Ir₅Zn₂GaAl₂ intermetallic (space group P4/mmm) by PBEsol => incompressibility 244 GPa
NdPtAl₃ intermetallic (space group I4mm) by PBEsol => incompressibility 102 GPa
zirconium titanium nitride (ZrTi₄N) (space group C2/c) by r2SCAN => incompressibility 135 GPa
rubidium lithium germanide (Rb₃LiGe₉) (space group P4) by r2SCAN => incompressibility 12 GPa
LaYScAlO₆ (space group Pc) by r2SCAN => incompressibility 186 GPa
hafnium titanium iron antimonide (HfTi₃Fe₄Sb₄) (space group P4̄3m) by r2SCAN => incompressibility 107 GPa
Sc2InO (space group P63/mmc) by r2SCAN => incompressibility 109 GPa
CaZnHf2O6 (space group R-3) by r2SCAN => incompressibility 151 GPa
bismuth indium hafnium oxide (BiInHf₂O₈) (space group P2) by PBEsol => incompressibility 151 GPa
calcium bismuth scandium oxide (Ca₂BiScO₆) (space group P2₁/c) by r2SCAN => incompressibility 146 GPa
magnesium niobium nitride (MgNb₄N₃) (space group R3̄m) by r2SCAN => incompressibility 230 GPa
Li₃Zn₂Be₈B₃O₁₆ (space group Pc) by r2SCAN => incompressibility 191 GPa
WTe₃O₁₂ (space group R3̄c) by r2SCAN+rVV10 => incompressibility 106 GPa
Ni2TiIn (space group Fm-3m) by PBEsol => incompressibility 167 GPa
MnFe₅RhPt intermetallic (space group P4mm) by r2SCAN => incompressibility 185 GPa
antiperovskite Ca3SnO (space group Pm-3m) by PBEsol => incompressibility 60 GPa